First-principles data

rhombohedral MgHg₆Se₆Te (R3m) was studied in r2SCAN+rVV10, where its theoretical band gap equals 0.00 eV.